Calculated properties

scandium aluminum nitride (ScAlN2) [P4/mmm, no. 123], pressure: 4 GPa
functional: LDA
calculated band gap: 0.57 eV

IrNi2InC [P4/mmm]
functional: LDA
calculated band gap: 0.00 eV